Calculated properties

Task: estimate the AM05 result for Nb3Ta3C4 (space group Amm2).
Answer: ΔE_f -0.24 eV/atom

Q: What does r2SCAN+D3(BJ) give for cubic MgO2 (remark: without LO-TO splitting)?
A: The ω_max(Γ) is 916 cm-1.

Q: What does r²SCAN give for CsPbSb (space group P3m1)?
A: The calculated band-gap energy is 0.48 eV.

Q: What does GGA-PBEsol give for BiInY6O2 (space group Fm-3m)?
A: The lowest zone-centre optic mode frequency (negative when imaginary) is 69.11 cm-1.

Task: estimate the GGA-PBEsol result for Mn3Si (space group Fm-3m) (uniaxially strained by -3.6% along [001], zero transverse strain).
Answer: D(E) averaged from about 0.2 eV below to about 0.2 eV above E_F 1.094 states/eV per atom, mean Fermi velocity ⟨v_F⟩ 1.751 10⁵ m/s, DOS spin polarization near E_F 59.47 %, largest local spin magnetic moment μ_spin 1.973 Bohr magnetons, energy relative to the unstrained structure 15.36 meV per atom and uniaxial tensile stress (negative in compression) -12.68 GPa
In experiments on unstrained Mn3Si (Heusler type, Fm-3m), the ordered moment is 0.2 μB (for Mn, Mn II site, approximate).

Q: What does MACE-MPA-0 (machine-learned potential) give for Ni2YbSi2 (space group I4/mmm) (-0.75% isotropic strain within the (100) plane)?
A: The mean atomic volume is 15.0 Å³ per atom.

Q: What does r²SCAN give for Cu2NiIr (space group Pmm2)?
A: The ΔE_f is 0.10 eV/atom.

Task: estimate the r2SCAN+rVV10 result for MgNb2Ni3 (space group P4/mmm) (+1.6% biaxial strain in the (001) plane, other dimensions held).
Answer: D(E) averaged from about 0.2 eV below to about 0.2 eV above E_F 0.746 states/eV per atom

Task: estimate the PET-OMat-S (machine-learned potential) result for Cu4PdSr (space group P-6m2).
Answer: lowest zone-centre optic mode frequency (negative when imaginary) 76.08 cm-1

Task: estimate the r²SCAN result for SiS2 (space group P3221) (at 3 GPa).
Answer: static dielectric constant κ 8.5

Q: What does GGA-PBEsol give for Ta3NbAl4 (space group Pm)?
A: The lowest zone-centre optic mode frequency (negative when imaginary) is 90.06 cm-1.

Task: estimate the PET-MAD-S 1.6 (machine-learned potential) result for ScKFr2Br2Cl4 (space group I4/mmm).
Answer: Hill shear modulus 5.76 GPa, Hill-averaged Young's modulus 15.58 GPa, elastic constant C11 29.47 GPa, elastic constant C12 18.26 GPa, elastic constant C13 5.52 GPa and elastic constant C33 41.04 GPa